First-principles data

crystal  symmetry  theory  remark  formation energy [eV/atom]  expt.
zirconium nitride (Zr3N4)  I-43d  PET-OMAD-S (machine-learned potential)  -  -1.47  -
hafnium thallium aluminum phosphide (HfTlAlP2)  P-4m2  r²SCAN+rVV10  doubtful: it includes the strain energy of another functional's geometry  -0.26  -
Ni-Pd compound Ni3Pd  P-6m2  PBEsol  -  0.11  -
AuFeP  P-62m  PET-OMat-S (machine-learned potential)  -  0.28  -
A-type Y2O3  -  SevenNet-l3i5+D3(BJ) (machine-learned potential)  -  -3.59  Y2O3 (cubic, Ia-3): formation enthalpy = -1905 kJ/mol, or -3.949 eV/atom (298 K)
MoOS  P4/nmm  PBE  doubtful: it includes the strain energy of another functional's geometry  -0.81  -
ordered Zr0.25Hf0.5Ti0.25Si  Pmm2  PBE  -  -0.50  -
Th-Ir-Ga compound ThIrGa  P-62m  PBEsol  -  -0.90  -
gallium aluminum antimonide (Ga6AlSb7)  R3m  vdW-DF-cx  doubtful: it includes the strain energy of another functional's geometry  -0.13  -
In2NSb  P3m1  WC  -  0.18  -
vanadium niobium molybdenum oxide (VNbMo2O10)  P4mm  PBE  -  -2.23  -
tin lead selenide (SnPbSe2)  P4/mmm  PW91  -  -0.52  -